Computed values

compound; symmetry; case; functional; result; expt.
Cu2 In2 S5 Zn1; C222₁, No. 20; -; DFT-HSE06; computed E_g^dir 1.46 eV; -
Ag1 Al3 As2 Se2; C2, No. 5; -; DFT-HSE06; "computed E_g^dir 1.89 eV; computed energy gap including spin-orbit interaction 1.77 eV; density 4.35 g/cm^3; signed distance to the hull of all other phases (positive above) 72 meV atom⁻¹"; -
As2 Ba1 O7 Zn1; P2₁/c, No. 14; -; DFT-HSE06; "computed E_g^dir 5.13 eV; computed energy gap including spin-orbit interaction 5.13 eV"; -
Bi2 O11 Ti4; C2/m, No. 12; -; DFT-HSE06; "computed E_g^dir 4.02 eV; computed energy gap including spin-orbit interaction 3.43 eV; density 6.33 g/cm^3; signed distance to the hull of all other phases (positive above) 2 meV atom⁻¹"; "Bi2 O11 Ti4 (C2/c): density = 6.1 g/cm³ (single crystal, pycnometric); Bi2 O11 Ti4 (monoclinic, C2/c): optical gap = 3.24 eV (powder, UV-Vis diffuse reflectance)"
Cs2 Se4 Si1; C2/m, No. 12; -; DFT-HSE06; computed E_g^dir 2.90 eV; -
Cu2 Si1 Te4 Zn1; I-4, No. 82; ISPIN = 1; DFT-HSE06; "computed E_g^dir 1.55 eV; density 5.63 g/cm^3"; "Cu2 Si1 Te4 Zn1 (stannite, I-42m): band gap = 1.47 eV (300 K, direct); Cu2 Si1 Te4 Zn1 (tetragonal): density = 5.795 g/cm³ (from X-ray cell)"
ZnIn2GeN4; I-42m; -; DFT-HSE06; "computed E_g^dir 1.58 eV; computed energy gap including spin-orbit interaction 1.57 eV; density 6.59 g/cm^3; signed distance to the hull of all other phases (positive above) 84 meV atom⁻¹"; -
Ba1 Ga2 I6; R3, No. 146; -; HSE06+D3; "computed E_g^dir 3.51 eV; computed energy gap including spin-orbit interaction 3.31 eV; density 4.65 g/cm^3; signed distance to the hull of all other phases (positive above) 22 meV atom⁻¹"; -
As2 Ba2 O11 Te1 Zn2; P2₁/c, No. 14; -; PBE0; "computed E_g^dir 6.11 eV; density 4.96 g/cm^3; signed distance to the hull of all other phases (positive above) -2 meV atom⁻¹"; -
BaEuHfZrO6; F-43m; -; DFT-HSE06; "computed E_g^dir 2.75 eV; density 7.57 g/cm^3; signed distance to the hull of all other phases (positive above) 28 meV atom⁻¹"; -
Cd3 Se1 Te2; I-4m2, No. 119; -; r2SCAN+rVV10; computed E_g^dir 1.00 eV; -
Ba1 Na1 Se3 Y1; Cmcm, No. 63; -; DFT-HSE06; "computed E_g^dir 2.58 eV; computed energy gap including spin-orbit interaction 2.25 eV; density 4.76 g/cm^3; signed distance to the hull of all other phases (positive above) 155 meV atom⁻¹"; -